Calculated properties

non-crystalline Al2O3 with 7.2 F atoms per square nanometre, ligand transfer F* + SiHCl(CH3)2 → Cl* + SiHF(CH3)2, which hands Cl to a top Al atom (originally bonded to 2 O and 2 F), lateral cell area of 1.11 nm² / r2SCAN+rVV10 (remark: one patch of a glass that a learned potential made; the surface is metastable, as it has a lower form) / Bader charge of the reacting Al atom at the transition state: 2.59 e / Bader charge of the reacting F atom at the transition state: -0.91 e / Bader charge of the reacting Si atom at the transition state: 2.92 e / Bader charge of the reacting Cl atom at the transition state: -0.78 e